DFT results

With PBEsol, we obtain for NiPS(0 1 0) in P21/c, monoclinic (film 10.9 angstroms in thickness) a work function φ of 5.3 eV.
With mBEEF, we obtain for the (110) surface of NbRu2Fe in P4/mmm (8.8 Å film) a work function φ of 4.7 eV.